We ran r2SCAN on triclinic TcSn<sub>2</sub>La<sub>12</sub>SrO<sub>24</sub> in P1, triclinic and found that its volumetric mass density is 5.89 g/cm^3, its energy above the convex hull of competing phases is 60 meV/atom and its E<sub>coh</sub> per atom is 6.49 eV/atom. When rhombohedral AlGaGe<sub>2</sub>Se<sub>2</sub> in R3m, rhombohedral is calculated with r²SCAN+rVV10, the volumetric mass density is 4.59 g/cm^3, the energy above the convex hull of competing phases is 18 meV/atom and the E<sub>coh</sub> per atom is 3.89 eV/atom. When Nb2GaSi3 in C2 is calculated with r2SCAN, the volumetric mass density is 6.27 g/cm^3, the energy above the convex hull of competing phases is 41 meV/atom, the E<sub>coh</sub> per atom is 5.41 eV/atom and the electronic DOS g(E<sub>F</sub>) is 0.24 per eV per atom. We ran r2SCAN on Be3N2 in Pmma (no spin) and found that its volumetric mass density is 2.74 g/cm^3 and its E<sub>coh</sub> per atom is 5.35 eV/atom. When Be3N2 (Ia-3) is measured, the density is 2.71 g/cm³ (printed as specific gravity). We ran r²SCAN+rVV10 on rhombohedral PbTeSe<sub>3</sub> in R3c, rhombohedral and found that its volumetric mass density is 5.92 g/cm^3, its energy above the convex hull of competing phases is 81 meV/atom and its E<sub>coh</sub> per atom is 2.94 eV/atom. When monoclinic Ga<sub>3</sub>Pr<sub>5</sub> in Cm, monoclinic is calculated with r2SCAN, the volumetric mass density is 6.52 g/cm^3, the energy above the convex hull of competing phases is 26 meV/atom and the electronic DOS g(E<sub>F</sub>) is 0.71 per eV per atom. We ran r2SCAN on cubic NpSc<sub>3</sub>Ba<sub>4</sub>O<sub>12</sub> in Im-3m, cubic (no spin) and found that its volumetric mass density is 6.29 g/cm^3, its E<sub>coh</sub> per atom is 6.28 eV/atom and its electronic DOS g(E<sub>F</sub>) is 0.463 per eV per atom. We ran r2SCAN on tetragonal ZrSiAs in P4/nmm, tetragonal and found that its volumetric mass density is 5.92 g/cm^3, its energy above the convex hull of competing phases is 64 meV/atom, its E<sub>coh</sub> per atom is 5.23 eV/atom and its electronic DOS g(E<sub>F</sub>) is 0.30 per eV per atom. When monoclinic Zn<sub>2</sub>Cd<sub>3</sub>HgTe<sub>2</sub>Se<sub>4</sub> in Pm, monoclinic is calculated with r²SCAN+rVV10, the volumetric mass density is 6.07 g/cm^3 and the E<sub>coh</sub> per atom is 2.59 eV/atom. When tetragonal AlLa<sub>4</sub>N<sub>3</sub> in I4mm, tetragonal is calculated with r2SCAN, the volumetric mass density is 6.20 g/cm^3, the energy above the convex hull of competing phases is 24 meV/atom, the E<sub>coh</sub> per atom is 5.46 eV/atom and the electronic DOS g(E<sub>F</sub>) is 0.28 per eV per atom. We ran r²SCAN+rVV10 on orthorhombic Ta<sub>2</sub>Sr<sub>2</sub>O<sub>7</sub> in Cmc2<sub>1</sub>, orthorhombic and found that its volumetric mass density is 7.10 g/cm^3, its energy above the convex hull of competing phases is -4 meV/atom and its E<sub>coh</sub> per atom is 7.06 eV/atom. When Gd8Hf8O27 in P-4m2 is calculated with r2SCAN, the volumetric mass density is 8.87 g/cm^3, the energy above the convex hull of competing phases is 39 meV/atom and the E<sub>coh</sub> per atom is 7.43 eV/atom. When rhombohedral InScNa<sub>2</sub>S<sub>4</sub> in R-3m, rhombohedral is calculated with r²SCAN+rVV10, the volumetric mass density is 3.43 g/cm^3, the energy above the convex hull of competing phases is 1 meV/atom and the E<sub>coh</sub> per atom is 4.26 eV/atom. We ran r2SCAN on TiTaC2 in P63/mmc and found that its volumetric mass density is 9.89 g/cm^3, its energy above the convex hull of competing phases is 103 meV/atom, its E<sub>coh</sub> per atom is 7.75 eV/atom and its electronic DOS g(E<sub>F</sub>) is 0.45 per eV per atom. We ran r2SCAN on tetragonal Ni<sub>15</sub>YSb<sub>4</sub> in P4/m, tetragonal and found that its volumetric mass density is 9.43 g/cm^3, its energy above the convex hull of competing phases is 115 meV/atom, its E<sub>coh</sub> per atom is 4.31 eV/atom and its electronic DOS g(E<sub>F</sub>) is 0.63 per eV per atom. When monoclinic In<sub>2</sub>Cu<sub>2</sub>Se<sub>3</sub>S in C2, monoclinic is calculated with r2SCAN, the volumetric mass density is 5.49 g/cm^3, the energy above the convex hull of competing phases is 2 meV/atom and the E<sub>coh</sub> per atom is 3.47 eV/atom.